First-principles data

We ran HSE06 on r2SCAN geometries on an O vacancy (charge +1; the missing O was bonded to 3 In and 1 Ga; nearest metals In at 2.3 Å, Ga at 2.3 Å, In at 2.4 Å, In at 2.5 Å and In at 3.6 Å) in InGaZnO4 in a low-density amorphous state at 4.75 g/cm³ (remark: not checked against measurements; a learned potential made the glass; this form is never the stable one in HSE06) and found that its standard deviation of the full EPR spectrum due to In, Ga and H hyperfine splittings is 287.9 mT, its rms width of the whole ESR spectrum from In, Ga and H hyperfine coupling with the dominant nucleus omitted is 110.0 mT and its normalized participation ratio of the spin density (~170-atom cell) is 0.052.